With HSE06@PBE, we obtain for the (100) face of orthorhombic GeSiO4 (Cmmm) (9.1 Å thick layer) an ionization potential of 9.19 eV.
Calculations on a nanosheet of InSe with DFT-r2SCAN yield a theoretical widest gap near the Fermi level of 1.939 eV and a theoretical gap between filled and empty levels of 1.939 eV.